Compound; Symmetry; System; Method; Remark; Result
ruthenium metal (Ru); P6₃/mmc; ordered alloy with Sc substituting for 1 of 16 Ru atoms, neutral Ru15Sc cell of symmetry P-6m2, in tension along [0001], other stresses relaxed; r²SCAN; run without spin, though a magnetic state lies lower at the highest stress; "lateral strain ε_lat normal to the plane containing the load axis and [21̄1̄0] at 15% longitudinal tensile strain -2.8 %; lateral strain ε_lat normal to the plane containing the load axis and [21̄1̄0] at 17.5% longitudinal tensile strain -3.2 %"
InP; F-43m; ordered alloy with Sb on 1 of 8 P sites, neutral In8P7Sb cell of symmetry F-43m, in tension along [111], other stresses relaxed; r²SCAN; -; "lateral strain ε_lat normal to the plane containing the load axis and [11̄0] at 15% longitudinal tensile strain -2.0 %; lateral strain ε_lat normal to the plane containing the load axis and [11̄0] at 17.5% longitudinal tensile strain -1.9 %; lateral strain ε_lat normal to the plane containing the load axis and [11̄0] at 20% longitudinal tensile strain -1.5 %"